DFT results

VMoB2 (Amm2) by DFT (r2SCAN) -> plasma frequency 5.54 eV, rms Fermi velocity 5.02 ×10⁵ m/s, resistivity times mean free path 8.69 ×10⁻¹⁶ Ω m², lowest plasma frequency 4.83 eV, highest plasma frequency 5.98 eV, resistivity times mean free path along best axis 7.68 ×10⁻¹⁶ Ω m²
Tb2Ni3Si5 (Ibam) by DFT (r2SCAN) -> plasma frequency 3.25 eV, rms Fermi velocity 5.09 ×10⁵ m/s, resistivity times mean free path 25.6 ×10⁻¹⁶ Ω m², lowest plasma frequency 2.57 eV, highest plasma frequency 3.60 eV, resistivity times mean free path along best axis 20.7 ×10⁻¹⁶ Ω m²
Y3ZnGa3 (C2/m) by DFT (r2SCAN) -> plasma frequency 2.48 eV, rms Fermi velocity 3.55 ×10⁵ m/s, resistivity times mean free path 30.3 ×10⁻¹⁶ Ω m², lowest plasma frequency 2.13 eV, highest plasma frequency 2.80 eV, resistivity times mean free path along best axis 24.4 ×10⁻¹⁶ Ω m²
La2TiPd3Ge4 (P-4m2) by DFT (r2SCAN) -> plasma frequency 3.22 eV, rms Fermi velocity 4.03 ×10⁵ m/s, resistivity times mean free path 22.8 ×10⁻¹⁶ Ω m², lowest plasma frequency 0.89 eV, highest plasma frequency 3.89 eV, resistivity times mean free path along best axis 15.9 ×10⁻¹⁶ Ω m²
WB2 (R-3m) by DFT (r2SCAN) -> plasma frequency 6.80 eV, rms Fermi velocity 7.31 ×10⁵ m/s, resistivity times mean free path 8.29 ×10⁻¹⁶ Ω m², lowest plasma frequency 6.11 eV, highest plasma frequency 8.00 eV, resistivity times mean free path along best axis 6.56 ×10⁻¹⁶ Ω m²
Ta3Fe8Ga (P3m1) by DFT (r2SCAN) -> plasma frequency 2.29 eV, rms Fermi velocity 2.20 ×10⁵ m/s, resistivity times mean free path 22.1 ×10⁻¹⁶ Ω m², lowest plasma frequency 2.06 eV, highest plasma frequency 2.40 eV, resistivity times mean free path along best axis 20.4 ×10⁻¹⁶ Ω m²
Au6Zn8In (R-3) by DFT (r2SCAN) -> plasma frequency 6.25 eV, rms Fermi velocity 9.71 ×10⁵ m/s, resistivity times mean free path 13.2 ×10⁻¹⁶ Ω m², lowest plasma frequency 6.07 eV, highest plasma frequency 6.33 eV, resistivity times mean free path along best axis 12.7 ×10⁻¹⁶ Ω m²
Ba2Au6ZnSn (C2/m) by DFT (r2SCAN) -> plasma frequency 3.33 eV, rms Fermi velocity 5.96 ×10⁵ m/s, resistivity times mean free path 27.9 ×10⁻¹⁶ Ω m², lowest plasma frequency 2.38 eV, highest plasma frequency 3.89 eV, resistivity times mean free path along best axis 21.2 ×10⁻¹⁶ Ω m²
Hf3IrGa3 (Cmcm) by DFT (r2SCAN) -> plasma frequency 3.45 eV, rms Fermi velocity 4.02 ×10⁵ m/s, resistivity times mean free path 18.2 ×10⁻¹⁶ Ω m², lowest plasma frequency 2.72 eV, highest plasma frequency 4.27 eV, resistivity times mean free path along best axis 12.3 ×10⁻¹⁶ Ω m²
La2Cu3AgGe4 (P-4m2) by DFT (r2SCAN) -> plasma frequency 4.06 eV, rms Fermi velocity 5.99 ×10⁵ m/s, resistivity times mean free path 19.0 ×10⁻¹⁶ Ω m², lowest plasma frequency 3.45 eV, highest plasma frequency 4.33 eV, resistivity times mean free path along best axis 16.3 ×10⁻¹⁶ Ω m²
MnCo2Pt8 (C2/m) by DFT (r2SCAN) -> plasma frequency 3.50 eV, rms Fermi velocity 3.13 ×10⁵ m/s, resistivity times mean free path 15.1 ×10⁻¹⁶ Ω m², lowest plasma frequency 3.36 eV, highest plasma frequency 3.66 eV, resistivity times mean free path along best axis 13.8 ×10⁻¹⁶ Ω m²
Hf3NiPd3As4 (Pm) by DFT (r2SCAN) -> plasma frequency 0.88 eV, rms Fermi velocity 2.20 ×10⁵ m/s, resistivity times mean free path 157 ×10⁻¹⁶ Ω m², lowest plasma frequency 0.57 eV, highest plasma frequency 1.15 eV, resistivity times mean free path along best axis 90.1 ×10⁻¹⁶ Ω m²